Simulation summary

According to RPBE, Cl substituting for Co at the coincidence interface of Si-terminated CoSi2(111) with N-terminated WC-type TaN(0001) (one solute atom per 0.86 nm², matched at 7:12 surface cells, rotated by 10.9°, TaN strained by -2.2% and -2.2%) (remark: not checked against measurements; an idealized interface, with no sites tried inside the TaN; a lower structure may exist; the clean interface may be only metastable) has a minimum segregation energy over all sites, relative to a substitutional site in bulk CoSi2 (negative if bound) of -1.33 eV.

At the r2SCAN meta-GGA level, the Cu_Si substitutional defect at the coincidence-site-lattice interface of Si-terminated CoSi2(111) and Ti(0001) (in place of the most compressed Si, solute density 1 per 0.86 nm², commensurate at 7:12 surface cells, rotated through 10.9°, Ti lattice strained by -2.2% and -2.2%) (remark: not checked against measurements; an idealized interface, with no sites tried inside the Ti; the partner has distorted; the host has moments that may be an artifact; the interface was relaxed in a higher electronic state) shows a solute segregation energy, referenced to a substitutional site in bulk CoSi2 (negative values favour segregation) of -0.31 eV.